First-principles data

DFT-PBEsol gives A15 V3Pd (space group Pm-3n) a νH of 0.327, a polycrystalline longitudinal sound velocity of 6.405 km/s, a transverse elastic wave velocity in the polycrystal of 3.250 km/s and a Debye temperature derived from elastic moduli of 456.7 K.

DFT-PBEsol gives AgPdSn (space group Imm2) a νH of 0.420, a polycrystalline longitudinal sound velocity of 3.786 km/s, a transverse elastic wave velocity in the polycrystal of 1.409 km/s and a Debye temperature derived from elastic moduli of 183.0 K.